{"formula": "HfSe2", "sg": "P63/mmc", "case": "2 GPa", "xc": "DFT-PBE", "remark": "doubtful: it includes the strain energy of another functional's geometry", "enthalpy difference with respect to the octahedral 1T structure [meV atom⁻¹]": 172.5}